Calculated properties

At the vdW-DF2 level, SiH3(NiPr2) adsorbed on the Ru(0001)(2×2)-O surface with O in hcp hollows at 1/4 ML (molecular adsorbate, areal density 0.99 nm⁻²) (remark: at best metastable, as a reacted form is lower in r2SCAN+rVV10) shows a minimum H-Ru distance between adsorbate H and surface Ru of 1.87 Å.